Calculated properties

[r²SCAN+rVV10] hydroxylated m-HfO2(-111) with 2.3 terminal and 2.3 bridging OH groups per nm², band of the Ru-C stretch of CH bonded to two C and Ru (mixed with the antisymmetric Hf-O stretch of O bonded to three Hf and Ru; symmetric Hf-O stretch of O bonded to two Hf and Ru; one mode per cell) at the reacting site after the step O-H* + RuCp2 → O-Ru(C5H5)* + CpH, 1.3 nm² per periodic cell (remark: such values missed their lab check in r2SCAN+rVV10; the product may have lower forms; less sure, as it couples to atoms that were held): harmonic vibrational wavenumber ν̃ = 448 cm-1, harmonic band position after H → D exchange = 444 cm-1